Simulation summary

According to TASK, scheelite-type BaWO4 ((100)-plane biaxial strain: +1%) has a calculated minimum vertical band gap of 5.911 eV.